Calculations on an O vacancy near the interface of Si4O5N2 on Si(001) (0.3 Å into the amorphous Si4O5N2 from interface 1, total charge 0, reaction: Si-Si + H2O → Si-OH + H-Si) with HISS (remark: one path at one site in one model; an end point may not be fully relaxed; the path dips below its end; not checked against measurements) yield a formation energy of the final state from the neutral site and gas-phase H2O of 0.75 eV.
Calculations on a regular Si-O bond near the interface of SiO2 on the polar faces of GaN (1.3 Å into the amorphous SiO2 from interface 1, the Ga face, (0001), of GaN against SiO2, total charge 0, reaction: Si-O + H2O → Si-OH + H-O) with HISS (remark: one path at one site in one model; an end point may not be fully relaxed; the path dips below its end; the products have a lower arrangement; not checked against measurements) yield a formation energy of the final state from the neutral site and gas-phase H2O of -1.17 eV.
With HISS, we obtain for host Si-O bond close to the interface of an amorphous SiO2 film on amorphous InGaZnO4 (0.1 Å into the amorphous InGaZnO4 from interface 2, total charge 0, reaction: Si-O + H2O → Si-OH + H-O) (remark: one path at one site in one model; the products have a lower arrangement; not checked against measurements) a formation energy of the final state from the neutral site and gas-phase H2O of 0.78 eV.
With r²SCAN+rVV10, we obtain for a regular Si-N bond near the interface of Si3N4 on the polar faces of GaN (1.1 Å into the amorphous Si3N4 from interface 2, the N face, (000-1), of GaN against Si3N4, total charge 0, reaction: Si-N + H2O → Si-OH + H-N) (remark: one path at one site in one model; the bonds that change differ from those named; an end point may not be fully relaxed; may include a change elsewhere in the stack; the path dips below its end; not checked against measurements) a formation energy of the final state from the neutral site and gas-phase H2O of -0.49 eV.